Computed values

With DFT-LDA, we obtain for V8CrMo3 in C2/m a mean density of states in a window of roughly ±0.4 eV centred on EF of 1.146 states/eV per atom.